DFT-r2SCAN predicts that CuIn2AsTe2 [F222] has an incompressibility of 51 GPa.
DFT-PBEsol predicts that vanadium replacing Pt in L12 PtCu3 (1 in 8) has a ΔE_sub of 1.45 eV.
AM05 predicts that the (100) surface of In4AlP3Sb2 [I-4m2] (6.4 Å film) (remark: doubtful: the gap is so narrow that the bands may be crossed or inverted) has a calculated smallest valence-to-conduction band gap at the same k-point of 0.673 eV.
DFT-HSE06 gives BeSnSb2 [I-42d] a calculated smallest valence-to-conduction band gap at the same k-point of 0.820 eV.
DFT-r2SCAN predicts that the (101) Ba5AgZn4 surface [P4/mmm] (11.8 Å film) has an avg. NN distance r_NN of 3.288 angstrom, a film thickness (nucleus to nucleus) of 11.00 angstrom and a separation of the closest pair of atoms of 2.601 angstrom.
r2SCAN+rVV10 predicts that S_N (next to 6 Ti) in HfTi2N3 [P4/nmm] (1 in 24) (remark: doubtful) has a ΔE_sub of 2.22 eV.
GAM gives the (010) Rb2P2MnS6 surface [P21/c] (6.1 Å film) an IP of 4.39 eV.
DFT-HSE06 predicts that Ti2MnSeS5 [Cm] (remark: doubtful: it includes the strain energy of another functional's geometry) has a heat of formation of -1.13 eV per atom.
r2SCAN+rVV10 gives neutral V_W (site 1 of 3) in ordered WSe1.5Te0.5 [P-6m2] (36-atom cell) (remark: doubtful: the moment doesn't fit the electron count, so bands are partly filled on this k-mesh) a total spin magnetic moment of the cell of 0.706 μB and a highest spin magnetic moment among all atomic sites of 0.065 μB.
HISS gives the (110) Pd7SnP2 surface [Fmmm] (7.9 Å film) an electronic density of states near the Fermi level (within about 0.2 eV) of 0.295 states/eV per atom.
HSE06+D3(BJ) gives an isolated sheet of TiVSn2S8 [P2/m] (2 layers) a magnetization M of 0.08 μ_B/atom.
In the lab, bulk MnB (Pnma) shows a band gap of 0 eV (a metal, no gap). HSEsol gives the (001) surface of MnB [Cmcm] (8.8 Å film) a calculated electronic band gap of 0.00 eV.